Formula  Functional  Remark  Result
BaTiO<sub>3</sub>–SrHfO<sub>3</sub> heterointerface on a (001) BaTiO<sub>3</sub> substrate  a dielectric-dependent hybrid + SOC  this method failed a lab check: barrier for electrons  electron barrier from the first layer into the second 2.347 eV
Ga<sub>0.4375</sub>In<sub>0.5625</sub>Sb–In<sub>0.9375</sub>Ga<sub>0.0625</sub>As<sub>0.25</sub>Sb<sub>0.75</sub> heterointerface on a (110) InP<sub>0.375</sub>Sb<sub>0.625</sub> substrate  HSE06 + SOC  a layer has next to no gap  electron barrier from the first layer into the second -0.238 eV; calculated first layer's gap 0.206 eV
AlP<sub>0.25</sub>As<sub>0.75</sub>–GaP<sub>0.4375</sub>As<sub>0.5625</sub> heterointerface on a (001) In<sub>0.125</sub>Ga<sub>0.875</sub>P substrate  HSE06 + SOC  -  electron barrier from the first layer into the second 0.554 eV; hole barrier from the first layer into the second -0.470 eV; calculated first layer's gap 1.795 eV; calculated second layer's gap 1.879 eV
In0.1875Ga0.8125As0.5P0.5/Al0.9375Ga0.0625As on GaAs(001)  HSE06 + SOC  -  electron barrier from the first layer into the second 0.036 eV; hole barrier from the first layer into the second 0.338 eV; calculated first layer's gap 1.594 eV; calculated second layer's gap 1.968 eV
Ga0.0625Al0.9375As–Al0.625In0.375P heterointerface on a (001) Ga0.0625Al0.9375As substrate  HSE06 + SOC  -  electron barrier from the first layer into the second -0.146 eV; hole barrier from the first layer into the second 0.272 eV; calculated first layer's gap 1.990 eV; calculated second layer's gap 2.116 eV
Al<sub>0.1875</sub>In<sub>0.8125</sub>As–Al<sub>0.3125</sub>In<sub>0.6875</sub>P heterointerface on a (001) InP substrate  HSE06 + SOC  -  electron barrier from the first layer into the second 0.616 eV; hole barrier from the first layer into the second 0.467 eV; calculated first layer's gap 0.751 eV; calculated second layer's gap 1.835 eV
Al<sub>0.125</sub>Ga<sub>0.875</sub>As<sub>0.75</sub>P<sub>0.25</sub>–GaAs heterointerface on a (001) GaAs substrate  HSE06 + SOC  -  electron barrier from the first layer into the second -0.201 eV; hole barrier from the first layer into the second -0.147 eV; calculated first layer's gap 1.652 eV; calculated second layer's gap 1.304 eV
MgS–ZnSe heterointerface on a (110) GaAs substrate  HSE06 + SOC  -  electron barrier from the first layer into the second -0.597 eV; hole barrier from the first layer into the second -1.617 eV; calculated first layer's gap 4.532 eV; calculated second layer's gap 2.318 eV
Al<sub>0.75</sub>In<sub>0.25</sub>Sb–GaSb heterointerface on a (110) GaSb substrate  HSE06 + SOC  -  electron barrier from the first layer into the second -0.290 eV; hole barrier from the first layer into the second -0.196 eV; calculated first layer's gap 1.079 eV; calculated second layer's gap 0.593 eV
Ge–Zn<sub>0.1875</sub>Mg<sub>0.8125</sub>S<sub>0.9375</sub>Te<sub>0.0625</sub> heterointerface on a (110) GaAs substrate  HSE06 + SOC  this method failed a lab check: barrier for electrons  electron barrier from the first layer into the second 0.324 eV
Si0.78125Ge0.21875/Si0.9375Ge0.0625 on Si0.75Ge0.25(001)  HSE06 + SOC  -  electron barrier from the first layer into the second -0.134 eV; hole barrier from the first layer into the second 0.088 eV; calculated first layer's gap 1.023 eV; calculated second layer's gap 0.978 eV
AlP<sub>0.5625</sub>As<sub>0.4375</sub>–GaAs heterointerface on a (110) GaAs substrate  HSE06 + SOC  -  electron barrier from the first layer into the second 0.080 eV; hole barrier from the first layer into the second -0.765 eV; calculated first layer's gap 1.989 eV; calculated second layer's gap 1.304 eV
Ga<sub>0.5</sub>In<sub>0.5</sub>P–Ga<sub>0.6875</sub>Al<sub>0.3125</sub>As heterointerface on a (001) GaAs substrate  HSE06 + SOC  -  electron barrier from the first layer into the second 0.090 eV; hole barrier from the first layer into the second -0.312 eV; calculated first layer's gap 1.940 eV; calculated second layer's gap 1.718 eV
La0.5Bi0.5Al0.75Sc0.25O3–NaNb0.25Ta0.75O3 heterointerface on a (001) NaNb0.25Ta0.75O3 substrate  a dielectric-dependent hybrid + SOC  this method failed a lab check: barrier for electrons  electron barrier from the first layer into the second -0.476 eV
Ge0.75Si0.25–Ge0.5Si0.5 heterointerface on a (110) Ge0.75Si0.25 substrate  HSE06 + SOC  -  electron barrier from the first layer into the second -0.152 eV; hole barrier from the first layer into the second 0.171 eV; calculated first layer's gap 0.943 eV; calculated second layer's gap 0.962 eV
Ge<sub>0.5625</sub>Si<sub>0.4375</sub>–Sn<sub>0.03125</sub>Si<sub>0.96875</sub> heterointerface on a (001) Si<sub>0.5</sub>Ge<sub>0.5</sub> substrate  HSE06 + SOC  -  electron barrier from the first layer into the second -0.432 eV; hole barrier from the first layer into the second 0.290 eV; calculated first layer's gap 0.966 eV; calculated second layer's gap 0.824 eV